Task: estimate the rev-vdW-DF2 with HSE06 band edges result for an interstitial F atom (Fᵢ) in Al1 Ga3 P4 (P-43m, No. 215) (an ordered alloy, with the pure elements as reservoirs) (remark: a lower state may be missing; not checked against measurements).
Answer: formation energy for E_F in the middle of the band gap -2.42 eV and favored charge state for the Fermi level at the gap center -1 e

Task: estimate the r²SCAN+rVV10 result for a metal–ferroelectric–metal stack (P4mm PbZr₀.₅Ti₀.₅O₃ (001) film, NiAl (001) electrodes with Ni termination, short-circuited) (16 cation planes thick, ending in (Zr,Ti)O2 below and PbO above, ordered alloy, CsCl-type NiAl strained to fit the film, abrupt single-domain model) (remark: not checked against measurements).
Answer: lower principal misfit strain in the electrode fitted to the film (+ tensile, − compressive) -1.3 % and maximum principal strain of the electrode matched to the film (tensile positive) -1.3 %

Q: What does harmonic transition-state theory on optB88-vdW//rev-vdW-DF2 give for dissociation of adsorbed SiH₂I₂ into SiH₂I* and I* on Si-terminated CoSi₂(111) bearing 3.4 acetylacetonate per nm² (1.49 nm² cell, acac: acetylacetonate) (remark: the same calculation in rev-vdW-DF2 missed its lab check on clean surfaces' barriers; the layer has a lower arrangement that the search missed; the surface itself rearranges; counts from the reactant's rearranged layer; the top may be too high, as its layer is in a higher form than the reactant's; the barrier may be too low, as DFT didn't follow the whole path; a lower path may have been missed)?
A: The base-10 logarithm of the reaction probability per incident gas molecule at 300 °C, if not blocked by the layer is -4.6.

Q: What does r²SCAN+rVV10 give for the etch step (*Ge)2(*GeF)GeF + Br2(g) → (*Ge)2GeBrF + *GeBrF (Br2 breaking the Ge-Ge dimer bond) on Ge(100)-(2×1), with one F on each dimer atom (1.28 nm² cell)?
A: The product Ge–Br bond length (shorter of the two newly formed bonds) is 2.27 angstrom and the product Ge-Br bond length, longer of two newly formed bonds is 2.28 angstrom.

Q: What does r²SCAN+rVV10 give for tetragonal (P42/nmc) Hf0.5Zr0.5O2 with Ti on 12.5% of the cation sites (clamped to the polar phase's (111) plane at -2% biaxial strain, in its own lowest orientation, one quasi-random Hf14Zr14Ti4O64 cell) (remark: this method missed its lab check; the tetragonal cell is distorted, and is tetragonal only on average; linear only in small fields)?
A: The orientationally averaged static dielectric constant, clamped cell is 43.2, the out-of-plane static dielectric constant (constant strain, fourfold axis ~55° from the surface normal) is 52.9, the smallest principal static relative permittivity, strain-clamped is 19.3, the median principal value of the static relative permittivity tensor, constant strain is 41.2 and the maximum principal value of the clamped static dielectric tensor (constant strain) is 69.0.

Task: estimate the HSE06 on r²SCAN+rVV10 geometries result for polar orthorhombic (Pca21) HfO2 with Al on 3.12% of the cation sites and V on 3.12% of the cation sites (stress-free, one quasi-random Hf30AlVO64 cell, uniform polarization reversal with the polar and spacer layers swapping roles).
Answer: computed energy band gap (at the transition state) 3.44 eV

Task: estimate the optB88-vdW//rev-vdW-DF2 result for Al(CH₃)ClF(a) → AlClF(a) + CH₃(a), RuAl(110), Al/Ru termination (remark: the same calculation in rev-vdW-DF2 missed its lab check).
Answer: activation energy from the adsorbed reactant 0.27 eV and E_a,app (from the gas-phase reactant) -1.69 eV

Task: estimate the DFT-PBEsol result for interstitial F at the metastable form of the coincidence interface of C54 TiSi2(001) with N-terminated TiN(111) (one solute atom per 1.38 nm², matched at 7:19 surface cells, rotated by 4.2°, TiN strained by -3.1% and -3.6%, with a the shortest axis and c the longest) (remark: the same calculation in r2SCAN missed its lab check; an idealized interface, with no sites tried inside the TiN; the clean interface may be only metastable; the fracture surfaces are metastable; the conductor would break within itself first).
Answer: ΔW_sep per solute atom (Rice-Wang), solute on the TiSi₂ fracture surface, negative for embrittlement -2.86 eV

Task: estimate the rev-vdW-DF2 result for the reaction 5 MoOCl4(g) + 8 SiH3N(CH3)2(g) → Mo5Si3(s) + 5 SiCl4(g) + 3 CH3NCH2(g) + 5 HCN(g) + 5 CO(g) + 26 H2(g) (remark: this method missed its lab check, putting depositions too far uphill).
Answer: electronic contribution to the reaction energy 10.71 eV, reaction free energy at 200 °C with each gas at 1 bar -11.80 eV, reaction free energy at 300 °C with each gas at 1 bar -15.62 eV and reaction free energy at 400 °C with each gas at 1 bar -19.48 eV

Task: estimate the harmonic transition-state theory on RPBE//rev-vdW-DF2 result for the surface reaction SiH₃CH₃* → SiH₂CH₃* + H* on NiSi (111), Ni/Si-terminated, carrying 1.9 EtCp per nm² beforehand (1.54 nm² cell) (remark: any barrier to entering the layer is left out; no saddle was found on the path).
Answer: base-10 logarithm of the reaction probability per incident gas molecule at 300 °C, if not blocked by the layer -6.6

Q: What does DFT-r2SCAN give for an O atom (bonded to 1 In and 2 Ga; 3.91 Å from the defect) at interstitial H (charge -1; as a hydroxyl; nearest metals Ga at 2.4 Å, Zn at 2.4 Å, In at 2.5 Å, In at 2.8 Å and Ga at 3.3 Å) in amorphous InGaZnO4 (cooled at 3 K/ps) (remark: such values missed their lab check; a learned potential made the glass; it may ionize in a larger cell; metals trap two of the electrons, and in HSE06 such forms are almost never as stable as charge +1; includes a lasting rearrangement of the glass; the sign means little, as η is near 1)?
A: The ¹⁷O quadrupolar coupling constant C_Q is -4.11 MHz and the electric field gradient asymmetry parameter is 0.99.

Task: estimate the r²SCAN+rVV10 result for Sr-doped antipolar orthorhombic Pbca HfO₂ with 6.25% Sr on the cation sites and 3.12% charge-compensating O vacancies on the O sites (clamped to the polar phase's (001) plane at +2% biaxial strain, in its own lowest orientation, one quasi-random Hf30Sr2O62 cell) (remark: not checked against measurements).
Answer: smallest pseudocubic lattice constant 4.965 angstrom, intermediate pseudo-cubic cell parameter 5.122 angstrom and longest edge of the pseudocubic cell 5.363 angstrom